DFT results

r2SCAN+rVV10 gives SeSiTe [C2/m] (remark: elastically unstable) a second-order elastic constant C11 of 29.6 GPa, a second-order elastic constant C12 of 5.2 GPa, a second-order elastic constant C13 of 9.1 GPa, a second-order elastic constant C22 of 120 GPa, a second-order elastic constant C23 of 10.4 GPa and a second-order elastic constant C33 of 30.4 GPa.
DFT (r2SCAN) predicts that B₂Hf₂Zn [Cmmm] has a second-order elastic constant C44 of 161 GPa, a second-order elastic constant C55 of 203 GPa and a second-order elastic constant C66 of 154 GPa.
DFT (r2SCAN) gives La3ScGa2 [Ibam] a second-order elastic constant C44 of 11.3 GPa, a second-order elastic constant C55 of 19.6 GPa and a second-order elastic constant C66 of 18.6 GPa.
DFT (r2SCAN) predicts that AgInLa₆ [I4/mmm] has a second-order elastic constant C11 of 63.9 GPa, a second-order elastic constant C12 of 19.4 GPa, a second-order elastic constant C13 of 29.6 GPa, a second-order elastic constant C33 of 49.6 GPa, a second-order elastic constant C44 of 21.1 GPa and a second-order elastic constant C66 of 14.2 GPa.